Simulation summary

CCSD(T)//ωB97X-D3(BJ) gives gaseous TiCl3(NSi2H6) (name: trichloro(disilylamido)titanium) (remark: not checked against measurements; the ion is at best metastable) an adiabatic IE of 9.68 eV.
hybrid DFT (HSE06) gives lithium replacing indium in ordered In0.25Al0.75P [P-43m, no. 215] (ordered phase of the alloy) a full width at half maximum of the emission band at 300 K for electron capture at charge -1 of 0.37 eV.